First-principles data

LDA + Landauer transport gives a NiAl bicrystal (CsCl structure type) with Ni atoms replaced by Co at its Σ9 (221)[1-10] symmetric tilt boundary (1.35 solute atoms per nm²) (remark: the same calculation in r2SCAN missed its lab check on pure metals' clean boundaries; a lower structure may exist; the solute hardly binds there; the solute's site lies off the boundary plane; what a magnetic solute adds depends strongly on the functional; the functionals differ on the solute's moment; may not be converged; its magnetic state is unsure) an additional specific resistance due to the solute of 0 fΩ m², a RA of 1.04 fΩ m², a mean electron reflection probability of 52.6 % and a Landauer conductance per unit area of 0.5048 ×10¹⁵ S/m².

r2SCAN + Landauer transport gives Ta at the Σ3 (111)[1-10] symmetric tilt grain boundary (coherent twin) in fcc Ir (substituting for Ir, 5.21 solute atoms per nm²) (remark: this method missed its lab check on pure metals' clean boundaries; may not be converged) an additional specific resistance due to the solute of 0.305 fΩ m², a RA of 0.403 fΩ m², a mean electron reflection probability of 43.3 % and a Landauer conductance per unit area of 1.075 ×10¹⁵ S/m².

LAK + Landauer transport gives the Mg-decorated (11-22)[1-100] symmetric tilt grain boundary in hcp Ru (substituting for Ru, 4.23 solute atoms per nm²) (remark: the same calculation in r2SCAN missed its lab check on pure metals' clean boundaries; may not be converged) an additional specific resistance due to the solute of 0.253 fΩ m², a RA of 0.647 fΩ m², a mean electron reflection probability of 52.2 % and a Landauer conductance per unit area of 0.8064 ×10¹⁵ S/m².

r2SCAN + Landauer transport predicts that Zn at the Σ3 (112)[1-10] CTB in BCC W (substituting for W, 1.36 solute atoms per nm²) (remark: this method missed its lab check on pure metals' clean boundaries; the functionals differ widely on the added resistance; may not be converged) has an additional specific resistance due to the solute of 0.174 fΩ m², a RA of 1.17 fΩ m², a mean electron reflection probability of 49.5 % and a Landauer conductance per unit area of 0.4233 ×10¹⁵ S/m².

LAK + Landauer transport predicts that tantalum at the Σ27 (115)[1-10] symmetric tilt grain boundary in fcc Cu (substituting for Cu, 1.0 solute atoms per nm²) (remark: the same calculation in r2SCAN missed its lab check on pure metals' clean boundaries; may depend on the cell's size; may not be converged; the boundary changed form in its last relaxation) has an additional specific resistance due to the solute of 0.22 fΩ m², a RA of 0.345 fΩ m², a mean electron reflection probability of 28.0 % and a Landauer conductance per unit area of 0.8114 ×10¹⁵ S/m².

PBEsol + Landauer transport gives the nickel-containing Σ = 3 (110) twist boundary in body-centred cubic Mo (substituting for Mo, 1.19 solute atoms per nm²) (remark: the same calculation in r2SCAN missed its lab check on pure metals' clean boundaries; may not be converged) an additional specific resistance due to the solute of 0.041 fΩ m², a RA of 0.783 fΩ m², a mean electron reflection probability of 48.4 % and a Landauer conductance per unit area of 0.6180 ×10¹⁵ S/m².

PBEsol + Landauer transport predicts that Co at the Σ9 (221)[1-10] symmetric tilt grain boundary in fcc Rh (substituting for Rh, 1.15 solute atoms per nm²) (remark: the same calculation in r2SCAN missed its lab check on pure metals' clean boundaries; what a magnetic solute adds depends strongly on the functional; may not be converged) has an additional specific resistance due to the solute of 0.001 fΩ m², a RA of 0.408 fΩ m², a mean electron reflection probability of 47.8 % and a Landauer conductance per unit area of 1.171 ×10¹⁵ S/m².

PBEsol + Landauer transport predicts that nitrogen occupying interstitial sites at the (011) twin boundary of MnP-structured NiSi (1.51 solute atoms per nm²) (remark: the same calculation in r2SCAN missed its lab check on pure metals' clean boundaries; may not be converged) has an additional specific resistance due to the solute of 0.45 fΩ m², a RA of 2.23 fΩ m², a mean electron reflection probability of 55.9 % and a Landauer conductance per unit area of 0.2512 ×10¹⁵ S/m².